orthorhombic KThCuS3 (Cmcm, #63), neutral thorium vacancy, 36-atom cell, from the pure elements / vdW-DF2 (remark: doubtful: it includes the strain energy of another functional's geometry) / formation energy E_f: 8.9 eV
orthorhombic Hf4Ni4BiSb3 (Fmm2, #42) / HSEsol / calculated energy band gap: 0.0 eV
monoclinic FrCuCl3 (C2/c, #15), neutral francium vacancy, 30-atom cell / DFT-r2SCAN / average displacement of first-nearest-neighbor atoms away from the defect site: 0.052 angstrom / maximum host-atom displacement: 0.249 angstrom
tetragonal Y3Cu2Ag (P4/mmm, #123) / PET-MAD-S 1.6 (machine-learned potential) / C44: 31.70 GPa / VRH Poisson's ratio: 0.306 / longitudinal wave speed cL in a polycrystal: 4.161 km s⁻¹ / transverse acoustic velocity vT in polycrystalline form: 2.200 km s⁻¹ / elastic Debye temperature θD: 262.0 K
trigonal Mg2SeTe(11-20) surface (P3m1, #156), 6.6 Å film / HISS / calculated Eg^dir: 3.801 eV
trigonal Ga4Al4As5Sb3 (P3m1, #156), substitutional zinc impurity at the gallium site (site 2 of 4), 1 in 12 / N12 (remark: doubtful: it includes the strain energy of another functional's geometry) / substitution energy: 0.6 eV
rhombohedral Hf2TiVN4 (R-3m, #166), substitutional oxygen impurity at the nitrogen site (next to 3 Hf and 3 V), 25% O / vdW-DF-C09 / D(E) averaged from about 0.4 eV below to about 0.4 eV above EF: 0.486 states/eV per atom / spin polarization P close to the Fermi level: 15.75 % / M_tot per cell: 1.052 Bohr magnetons / largest local spin magnetic moment μ_spin: 1.019 Bohr magnetons
Cu5AuAg2In6Sn2 (Fmm2) / SG4 (remark: doubtful) / D(E) averaged from about 0.4 eV below to about 0.4 eV above EF: 0.318 states/eV per atom
orthorhombic TaNbFe2B2 (Amm2, #38) / DFT-HSE06 / D(E) averaged from about 0.4 eV below to about 0.4 eV above EF: 0.242 states/eV per atom / spin polarization P close to the Fermi level: -17.19 % / largest local spin magnetic moment μ_spin: 2.985 Bohr magnetons
monoclinic Pb2SeTe(110) surface (P2/m, #10), 3.8 Å film / WC (remark: doubtful: it includes the strain energy of another functional's geometry) / surface energy σ: 0.6 J/m2
monoclinic Na2YScSe4 (P2/m, #10), neutral scandium vacancy, 32-atom cell, from the pure elements / AM05 (remark: doubtful: it includes the strain energy of another functional's geometry) / formation energy E_f: 7.5 eV
tetragonal TiTaWAl (P4mm, #99) / DFT-PBEsol / V/N: 16 Å³/atom
monoclinic CdZn4Te5(010) surface (Cm, #8), 4.3 Å film / DFT-HSE06 / surface energy σ: 0.2 J/m2
La2AuZnSi2 (P-6m2), neutral Au vacancy, 24-atom cell, from the pure elements / r²SCAN+SOC / formation energy E_f: 2.3 eV
tetragonal Cu3AlS4 (I-42m, #121) / vdW-DF3-opt2 / D(E) averaged from about 0.4 eV below to about 0.4 eV above EF: 0.604 states/eV per atom
monoclinic HfPt2S3Se3 (Cm, #8) / vdW-DF-C09 / hole effective mass mh* harmonically averaged over directions: 0.319 m_0
tetragonal La3Ti2N6(101) surface (I4/mmm, #139), 3.9 Å film / SevenNet-0 (machine-learned potential) / surface energy σ: 0.9 J/m2
monoclinic Ga7P4As3 (Cm, #8), neutral arsenic antisite on the phosphorus site (site 2 of 4), 42-atom cell / MVS / calculated largest eigenvalue gap in the neighborhood of the Fermi level: 1.999 eV / calculated HOMO-LUMO energy gap ΔEHL: 1.999 eV
tetragonal AuAg4 (I4/mmm, #139) / PET-OMat-S (machine-learned potential) / formation energy per atom: 0.0 eV/atom
Se2Cl (C2/m), Te substituting for Se (3-fold site), 1 in 24 / r²SCAN+D3(BJ) / lattice parameter along the a axis: 12.64 angstrom / b-axis lattice constant: 3.589 angstrom / length of lattice vector c: 7.632 angstrom / average distance from the impurity site to the 3 nearest atoms: 2.628 angstrom / atomic volume change ΔΩ/Ω0: 1.079 %
orthorhombic Sn3CuO4 (Amm2, #38), two-dimensional crystal, 2 layers / rVV10 / calculated energy band gap: 0.0 eV
Ag3SbTe4 (Pmn21), Hf substituting for Sb, 1 in 4 / DFT-HSE06 / calculated largest eigenvalue gap in the neighborhood of the Fermi level: 1.000 eV / calculated HOMO-LUMO energy gap ΔEHL: 0.000 eV
monoclinic Mo4S2Se5Te (Pm, #6), neutral tellurium antisite on the molybdenum site (next to 1 S, 3 Se and 2 Te), 24-atom cell / HSE06+D3(BJ) / calculated largest eigenvalue gap in the neighborhood of the Fermi level: 0.501 eV / calculated HOMO-LUMO energy gap ΔEHL: 0.501 eV
monoclinic V8AlGe2(001) surface (C2/m, #12), 16.8 Å film / DFT-r2SCAN / nearest-neighbor distance averaged over all atoms: 2.475 angstrom / separation of the film's two opposite outermost atomic planes: 16.09 angstrom / minimum distance between any two atoms: 2.379 angstrom